Calculated properties

Compound, Symmetry, System, Functional, Remark, Formation enthalpy [eV]
La3GaO, C2/m, "neutral lanthanum vacancy defect (15-fold site), 30-atom simulation cell, with respect to the elemental phases", BEEF-vdW, doubtful: it includes the strain energy of another functional's geometry, 2.22
In2CuAu3Sn3, P3m1, "neutral gold-on-indium antisite defect (4-fold site), 36-atom simulation cell, with respect to the elemental phases", DFT-PBEsol, doubtful, 0.46